TM run on Bi2Ga2S5 (P-3m1), fixed Ga2Bi2Se5 cell finished: computed bandgap = 0.00 eV
HSE run on NbTi3N (Pm-3m) finished: computed bandgap = 0.00 eV